DFT-PBEsol gives Hf3ScTi4Si8 (Pm) (+1.6% biaxial strain in the (001) plane) a distance from Hf to its farthest first-shell neighbor of 2.882 Å and a relative change in the (001) interplanar spacing of -0.847 %.